| Compound | Symmetry | Method | Shear modulus [GPa] | Young's modulus [GPa] |
|---|---|---|---|---|
| YMoB3 | Cmcm | DFT (PBE) | 156.3 | 375 |